First-principles data

[DFT-PBEsol] Sc2HfInC (P4/mmm), +1.5% strain along the [110] axis, no transverse cell relaxation: min. optical phonon freq. at Γ (imag. as negative) = 116.4 1/cm
[vdW-DF3-opt1] AuZnGe (F-43m): min. optical phonon freq. at Γ (imag. as negative) = 133.0 1/cm
[DFT-r2SCAN] PbSnTe2 (R3m), [1-100] axis strained uniaxially by +2.4%: min. optical phonon freq. at Γ (imag. as negative) = 37.04 1/cm
[DFT-PBEsol] PbCr2O6 (P-31m): min. optical phonon freq. at Γ (imag. as negative) = -116.7 1/cm
[DFT-PBEsol] Rb2NaLiSe2 (P-4m2): min. optical phonon freq. at Γ (imag. as negative) = 58.60 1/cm, average electronic part of the relative permittivity = 4.078, directionally averaged long-wavelength refractive index = 2.019, optical anisotropy Δn (ne − no) = -0.028
[DFT-r2SCAN] zinc-blende BP, [110] axis strained uniaxially by +1%: min. optical phonon freq. at Γ (imag. as negative) = 805.1 1/cm, average electronic part of the relative permittivity = 8.750, directionally averaged long-wavelength refractive index = 2.958; vs experiment: unstrained BP (F-43m): electronic permittivity 7.8 (300 K), refractive index 3.25 (at 589 nm)
[DFT-r2SCAN] BaLaZnNbO6 (P1): min. optical phonon freq. at Γ (imag. as negative) = 87.94 1/cm, average electronic part of the relative permittivity = 4.822, directionally averaged long-wavelength refractive index = 2.196
[DFT-PBEsol] BaIn2 (Imma), -1.5% biaxial strain in the (001) plane: min. optical phonon freq. at Γ (imag. as negative) = 61.36 1/cm